DFT results

ZnAlSbTe (Pmn2$_{1}$) by r2SCAN+rVV10 → volume per atom 28.6 Å3/atom
Sr$_{2}$Mn$_{2}$OF$_{6}$ (Fd-3m) by r2SCAN+rVV10 → volume per atom 14.7 Å3/atom
Zr$_{5}$Al$_{4}$ (P6$_{3}$/mcm) by DFT-r2SCAN → volume per atom 19.9 Å3/atom
GdZr$_{7}$O$_{15}$F (P1) by DFT-r2SCAN → volume per atom 12.1 Å3/atom
Fr$_{3}$SbTe$_{3}$ (Pnma) by r2SCAN+D4 → volume per atom 52.8 Å3/atom
Rb$_{3}$Mg$_{2}$BrCl$_{6}$ (I4/mmm) by r2SCAN+rVV10 → volume per atom 27.3 Å3/atom
CuMg$_{30}$BSe$_{32}$ (Cm) by HSEsol → volume per atom 25.3 Å3/atom
Pt$_{2}$B (P6$_{3}$/mmc) by DFT-r2SCAN → volume per atom 12.8 Å3/atom